Simulation summary

r2SCAN predicts that KAgSbCl$_6$ in C2, No. 5 has a density of 2.906 g/cm³, a mean NN distance of 2.627 angstrom, a lattice parameter a of 6.904 angstrom, a b of 11.96 angstrom, a c of 6.665 angstrom and a lattice parameter β (conventional cell) of 90.02 °.

r2SCAN predicts that Al$_2$SbAs in P-4m2, No. 115 ((2,2) superlattice) has a density of 3.997 g/cm³, a mean NN distance of 2.551 angstrom, a lattice parameter a of 4.197 angstrom, a c of 11.82 angstrom, an average bond length from As to its 4 closest atoms of 2.501 angstrom and an average bond length from Sb to its 4 closest atoms of 2.636 angstrom.

r2SCAN predicts that Be$_3$Cd$_2$Zn$_2$Te$_7$ in R3m, No. 160 has a density of 5.448 g/cm³, a mean NN distance of 2.551 angstrom, a lattice parameter a of 4.260 angstrom, a c of 74.22 angstrom and a mean radius of the first coordination shell around the tellurium site of 2.593 angstrom.

rVV10 gives NbWS$_3$Se in P3m1, No. 156 a density of 6.263 g/cm³, a mean NN distance of 2.494 angstrom, a lattice parameter a of 3.329 angstrom, a c of 12.48 angstrom and a mean distance d$_{avg}$ of the 6 nearest atoms from the W site of 2.515 angstrom.

r2SCAN gives InAuSn in F-43m, No. 216 a density of 9.792 g/cm³, a mean NN distance of 2.873 angstrom, a lattice parameter a of 6.634 angstrom and a mean distance d$_{avg}$ of the 8 nearest atoms from the Au site of 2.873 angstrom.

r2SCAN predicts that Hg$_3$Zn$_5$S$_8$ in P3m1, No. 156 has a density of 5.641 g/cm³, a mean NN distance of 2.376 angstrom, a lattice parameter a of 3.925 angstrom, a c of 26.15 angstrom and a mean distance d$_{avg}$ of the 4 nearest atoms from the Hg site of 2.525 angstrom.

r2SCAN predicts that 2H-AuAlO$_2$ in P6$_3$/mmc, No. 194 has a density of 9.549 g/cm³, a mean NN distance of 1.969 angstrom, a lattice parameter a of 2.900 angstrom, a c of 12.23 angstrom and a mean distance d$_{avg}$ of the 2 nearest atoms from the Au site of 2.115 angstrom.

r2SCAN predicts that MgYAu2Zn2 in P-3m1 has a density of 9.341 g/cm³, a mean NN distance of 2.728 angstrom, a lattice parameter a of 4.462 angstrom, a c of 6.577 angstrom and a mean distance d$_{avg}$ of the 14 nearest atoms from the Y site of 3.187 angstrom.